{"formula": "MgF2", "sg": "P3_121", "xc": "DFT (PBEsol)", "crystallographic density Dx [g/cm³]": 1.578, "mean nearest-neighbour distance [Å]": 1.868, "lattice constant a [Å]": 5.908, "lattice parameter c [Å]": 6.506, "mean bond length between the Mg site and its 4 nearest neighbours [Å]": 1.869, "lab value": "MgF2 (sellaite, P42/mnm): density 3.18 g/cm³"}
{"formula": "InTh2", "sg": "I4/mcm", "xc": "DFT (r2SCAN)", "volume per atom [Å3/atom]": 30.8}
{"formula": "WV3S8", "sg": "Imm2", "xc": "DFT (LDA)", "net magnetic moment μ [Bohr magnetons per atom]": 0.08}
{"formula": "TaCu3Se2S2", "sg": "Cmm2", "case": "-1% biaxial strain in the (001) plane", "xc": "PET-MAD-S 1.6 (machine-learned potential)", "ΔE vs. the undeformed cell [meV/atom]": 1.345, "mean biaxial stress (tension positive) [GPa]": -0.986}
{"formula": "LaPd", "sg": "Cmcm", "xc": "PET-OMat-S (machine-learned potential)", "E_form [eV/atom]": -0.82, "lab value": "formation enthalpy -0.79 eV/atom (298 K, high temperature calorimetry)"}
{"formula": "ZrNb2O6", "sg": "Immm", "case": "-1.5% biaxial strain in the (001) plane", "xc": "DFT (PBE)", "electronic DOS in a window of about ±0.2 eV centered on the Fermi energy [states/eV per atom]": 0.992, "mean biaxial stress (tension positive) [GPa]": -5.786}
{"formula": "NaSbO3", "sg": "R3c", "xc": "DFT (LDA)", "E_form [eV/atom]": -1.82}
{"formula": "ScSbS3", "sg": "Immm", "case": "at 4 GPa", "xc": "DFT (PBE)", "electronic DOS in a window of about ±0.2 eV centered on the Fermi energy [states/eV per atom]": 0.436}
{"formula": "NiCo4Ge", "sg": "P-6m2", "case": "at 7.5 GPa", "xc": "DFT (LDA)", "electronic DOS in a window of about ±0.2 eV centered on the Fermi energy [states/eV per atom]": 1.389, "degree of spin polarisation around EF [%]": -67.17, "largest local magnetic moment (spin contribution) [Bohr magnetons]": 1.335}
{"formula": "ZnMg5O6", "sg": "Cmmm", "xc": "HSE06@PBE", "theoretical smallest direct gap [eV]": 5.307}
{"formula": "zinc-blende CdS", "sg": "F-43m", "xc": "DFT (LDA)", "CBM effective mass [m0]": 0.10, "lab value": "CdS (phase not stated): electron mass 0.21 m_e (weighted average over directions)"}
{"formula": "Pd6FeMn", "sg": "P4/mmm", "case": "-1.5% biaxial strain in the (001) plane", "xc": "RPBE", "electronic DOS in a window of about ±0.2 eV centered on the Fermi energy [states/eV per atom]": 0.666, "degree of spin polarisation around EF [%]": -24.11, "largest local magnetic moment (spin contribution) [Bohr magnetons]": 4.007}
{"formula": "PtSe2", "case": "freestanding sheet", "xc": "DFT (r2SCAN)", "CBM effective mass [m0]": 0.31}
{"formula": "CdPb5Te6", "sg": "C2/m", "xc": "PET-MAD-S 1.6 (machine-learned potential)", "E_form [eV/atom]": -0.50}
{"formula": "AlLuO3", "sg": "R3c", "xc": "r2SCAN+rVV10", "remark": "doubtful: it includes the strain energy of another functional's geometry", "E_form [eV/atom]": -3.77}
{"formula": "AgKO", "sg": "I4/mmm", "case": "+4.5% shear strain between [110] and [001]", "xc": "DFT (r2SCAN)", "theoretical electronic band gap [eV]": 1.88}